First-principles data

Calculations on Ag2BaGe2 (I4/mmm, tetragonal) with r2SCAN meta-GGA yield a theoretical density of 7.20 g/cc, an E_hull (compound itself excluded from the hull) of 17 meV per atom, a cohesive energy of 3.47 eV per atom and a D(E_F) of 0.35 per eV per atom.
Calculations on CrB-type YSi with derived from the RPA on formation and cohesion (on PBEsol's orbitals) yield a heat released on formation per unit weight in the random phase approximation of 1.469 kJ/g.
Calculations on Pb4LiCs3 (Cmcm, orthorhombic) with r2SCAN meta-GGA yield a heat of formation of -0.41 eV per atom.
Calculations on InPtEr (P-62m, hexagonal) with DFT (PBE) yield a theoretical density of 12.21 g/cc, an E_hull (compound itself excluded from the hull) of -72 meV per atom and a D(E_F) of 0.79 per eV per atom.
With r²SCAN+rVV10, we obtain for GaMn4LiAs4 (I-42m, tetragonal) a maximum atomic magnetic moment μ_max of 3.92 μB, a saturation magnetization of 0.00 T and an energy by which FM order is favored over the best competing order of -451 meV per magnetic atom.
Calculations on VNa3Se4 (I-43m, cubic) with r²SCAN+rVV10 yield a theoretical density of 3.76 g/cc, an E_hull (compound itself excluded from the hull) of 9 meV per atom and a cohesive energy of 3.46 eV per atom.
Calculations on UYB8 (Cmmm, orthorhombic) with r2SCAN meta-GGA yield an average volume per atom of 10.1 A^3/atom.
With DFT (PBE), we obtain for β-SbO2 (C2/c, monoclinic) a theoretical density of 6.30 g/cc, an E_hull (compound itself excluded from the hull) of -57 meV per atom and a cohesive energy of 4.29 eV per atom. Experimentally, SbO2 (cervantite, Pna21) has a density of 6.64 g/cm³. Experimentally, SbO2 (phase not stated) has a cohesive energy of 4.1853 eV per atom (0 K).